Calculated properties

W2O7 (space group I-4, No. 82) by r²SCAN, with HSE06's ε∞ => maximum zone-center phonon frequency with LO-TO splitting 1611 cm-1